Computed values

Q: What does AM05 give for Al2In2PAs3 [C2/m] (remark: doubtful: it includes the strain energy of another functional's geometry)?
A: The formation energy is -0.1 eV atom⁻¹.

Task: estimate the LDA result for AgBiSTe [R3m].
Answer: formation energy -0.2 eV atom⁻¹

Task: estimate the r2SCAN+D3(BJ)-ATM result for CdInAlSe4 [I-4] (remark: doubtful: it includes the strain energy of another functional's geometry).
Answer: formation energy -0.8 eV atom⁻¹

Q: What does optB88-vdW give for MnRhSnTi [F$\bar{4}$3m]?
A: The formation energy is -0.4 eV atom⁻¹.

Q: What does PET-OMat-S (machine-learned potential) give for Y2Sc2AlN5 [R-3m]?
A: The formation energy is -1.6 eV atom⁻¹.

Task: estimate the r2SCAN result for Al$_2$As$_3$Ga [C222].
Answer: formation energy -0.6 eV atom⁻¹

Q: What does MACE-MPA-0 (machine-learned potential) give for CuIrMgSc [F$\bar{4}$3m]?
A: The formation energy is -0.5 eV atom⁻¹.

Task: estimate the HSE06 result for AlInO$_8$W$_2$ [P$\bar{3}$m1].
Answer: formation energy -2.2 eV atom⁻¹